Computed values

Li2HfIn3 [P4/mmm, tetragonal] | r²SCAN+SOC | electronic DOS in a window of about ±0.4 eV centered on the Fermi energy: 0.365 states/eV per atom
Nb5Hf [C2/m, monoclinic], -1.5% axial strain along [100] at fixed cross-section | DFT-PBEsol | minimum optical phonon frequency ω_min at the Γ point (imaginary modes negative): 96.05 cm^-1
LiZn2GaS4 [I-42m] | DFT-r2SCAN | formation enthalpy: -1.09 eV/atom
TiVCr4 [F-43m] | DFT-PBEsol | electronic DOS in a window of about ±0.2 eV centered on the Fermi energy: 0.729 states/eV per atom | Voigt–Reuss–Hill shear modulus: 84.17 GPa | VRH-averaged elastic modulus E: 225.1 GPa | elastic tensor component C11: 329.4 GPa | elastic tensor component C12: 180.5 GPa | elastic tensor component C44: 91.37 GPa
InAlPSb [R3m], -2.4% biaxial strain in the (0001) plane | SCAN | electronic DOS in a window of about ±0.2 eV centered on the Fermi energy: 0.094 states/eV per atom
Nb10MnRe [I4/mmm, tetragonal] | DFT-r2SCAN (remark: without LO-TO splitting) | top zone-centre optical mode: 252 cm^-1
MgScCu4 [F-43m, cubic] | HISS (remark: without LO-TO splitting) | top zone-centre optical mode: 284 cm^-1
Ba2ScFeO6 [Fm-3m, cubic] | LC-ωPBE (remark: not the ground state) | minimum optical phonon frequency ω_min at the Γ point (imaginary modes negative): 105.6 cm^-1
Hf2Ti4CN3 [C2, monoclinic] | r²SCAN+SOC | theoretical band gap: 0.00 eV
CaMgAu2Al [I-4m2, tetragonal] | DFT-r2SCAN | electronic DOS in a window of about ±0.2 eV centered on the Fermi energy: 0.468 states/eV per atom | Drude ħω_p (rms average over x, y and z): 5.974 eV | in-plane Drude plasma frequency: 6.258 eV | free-carrier plasma energy in the c direction: 5.362 eV | direction-averaged ρλ: 11.32 10⁻¹⁶ Ω m² | ab-plane ρ × λ: 9.959 10⁻¹⁶ Ω m²
ordered Zn0.75Cd0.25S0.25Se0.5Te0.25 [P1, triclinic], +0.8% [001] uniaxial strain | DFT-r2SCAN | theoretical band gap: 1.48 eV
TaRh2Ni [P4/mmm, tetragonal] | HSE12s (remark: without LO-TO splitting) | top zone-centre optical mode: 247 cm^-1